First-principles data

Compound; System; Method; Remark; Ga 2p binding energy relative to the average for gallium in the defect-free film [eV]
InGaZnO4 (amorphous, quench rate = 270 K/ps); "Ga atom (neighbours O at 1.85, 1.86, 1.86 and 1.93 Å; nearest metal In at 3.05 Å; 2.41 Å from the defect) at an O vacancy (charge +2; the missing O was bonded to 1 In and 2 Ga; nearest metals Ga at 2.1 Å, In at 2.2 Å, Ga at 2.4 Å, Zn at 3.0 Å and Ga at 3.0 Å)"; r2SCAN ΔSCF; "not checked against measurements; a learned potential made the glass; includes a lasting rearrangement of the glass; without the cell's charged background, about 0.2 eV higher per unit of positive charge"; 0.49